First-principles data

Formula & System & Functional & Remark & Result \\
\hline
Ge-O cleavage by aqueous HO₂⁻ (O-O bond preserved) in a Ge(OH)₃-OGe(OH)₃ cluster representing GeO₂ & 3 further explicit waters, etchant at 1 mol/L, associative path & LC-ωPBE-D3(BJ)/SMD//B3LYP-D4 & this method missed its lab check; the change with temperature is unreliable & common logarithm of the transition-state theory (TST) rate per bond per second in 1 molar etchant at 80 °C 6.3 \\
a-InGaO (In:Ga = 1:1) & O atom (bonded to 2 In and 1 Ga; 2.82 Å from the defect) at an O vacancy (charge 0; the missing O was bonded to 3 Ga; nearest metals Ga at 1.5 Å, Ga at 1.7 Å, Ga at 2.5 Å, In at 3.0 Å and Ga at 3.3 Å) & r2SCAN & not checked against measurements; a learned potential made the glass; with the core hole its sign may differ & O 1s binding energy shift in the initial-state approximation, relative to the O mean in the pristine film 0.31 eV; defect-induced initial-state shift in the O 1s binding energy of the same atom 0.42 eV \\
bare W(110) & reaction MoCp2H2 → MoH(C5H5)2* + H* (MoCp2H2 = bis(cyclopentadienyl)dihydridomolybdenum) at a full inhibitor layer of bis(dimethylamino)dimethylsilane (bound by SiMe2(NMe2)2 → SiC4H12N* + C2H6N*; 1.3 per nm²), less one molecule per cell,, 1.48 nm² cell, gas at 10 Pa & transition-state theory on optB88-vdW//r²SCAN+rVV10 & not checked against measurements; assumes that the H is carried off; with estimated vibrations & common logarithm of the net per-site reaction rate in s⁻¹ at 150 °C, competition from other reactions ignored 4.2; common logarithm of the net per-site reaction rate in s⁻¹ at 250 °C, competition from other reactions ignored 4.2; common logarithm of the net per-site reaction rate in s⁻¹ at 350 °C, competition from other reactions ignored 4.1 \\
GaN (wurtzite), In content 4.17% of cation sites & stress-free, one quasi-random Ga46In2N48 cell, single domain & HSE06 & not checked against measurements & 33 component of the piezoelectric stress tensor e 0.79 C m⁻²; 31 component of the piezoelectric stress tensor e -0.43 C m⁻²; 15 component of the piezoelectric stress tensor e -0.30 C m⁻²; piezoelectric modulus e31,f of a laterally clamped film -0.62 C m⁻² \\
Ga vacancy near the interface of Al2O3 on GaN(0001) & 1.6 Å into the GaN from interface 2, the N face, (000-1), of GaN against Al2O3, at a site bonded to 4 N & HISS & one site in one model; the same calculation in HSE06 missed its lab check & effective correlation energy U (negative for negative-U behavior), charge state -1 0.67 eV \\
Si(110), with one H on each top Si atom & etch step (*Si)(*SiH)2SiH + HF(g) + H2O(g) → (*Si)(*SiH)2SiF + H2(g) + H2O(g) (HF replacing H, with H2O as the proton's relay), 1.25 nm² cell & HSE06-D3(BJ)//r²SCAN+rVV10 & not checked against measurements & ΔE_ads of the co-adsorbed reactant pair (negative if favorable) -0.65 eV; ΣE(isolated products) − ΣE(isolated reactants) -0.83 eV; ΔE (separated reactants → adsorbed products) -1.11 eV; energy required to desorb both gaseous products 0.28 eV \\
amorphous InGaZnO₄ quenched at 270 K/ps & O atom (bonded to 2 In, 1 Ga and 1 Zn at 1.86 to 2.35 Å), defect-free, quenched sample 3 & r2SCAN & such values missed their lab check; a learned potential made the glass & C_Q(¹⁷O) -1.89 MHz; EFG tensor asymmetry 0.47 \\
gas-phase reaction Zr(NMe2)3(acac) → Zr(NMe2)2(acac) + NMe2 & acac: acetylacetonato & PBE0-D3(BJ) & - & length of the Zr-N bond to the dissociating ligand before dissociation 2.059 angstrom; sum of Wiberg-Mayer bond orders to the leaving ligand 0.92; inverse compliance constant of the breaking bond 268 N/m; net Bader charge on the leaving group in the reactant -0.59 e; electronic dissociation energy to unrelaxed fragments 374 kJ/mol \\